compound & space group & system & functional & minimum Mn–P interatomic distance in charge state +1 [Å] & displacement of Mn from the lattice site in charge state +1 [Å] & minimum Mn–P interatomic distance in charge state 0 [Å] & displacement of Mn from the lattice site in charge state 0 [Å] & minimum Mn–P interatomic distance in charge state -1 [Å] & displacement of Mn from the lattice site in charge state -1 [Å] \\
\hline
zinc blende BP & F$\bar{4}$3m & Mn substituting for B (MnB) & HSE & 2.21 & 0.01 & 2.18 & 0.00 & 2.17 & 0.03 \\